Formula, Symmetry, Functional, Isochoric specific heat capacity (298 K) [J/(g K)]
Ag4MnGe2S7, Cc, r²SCAN, 0.374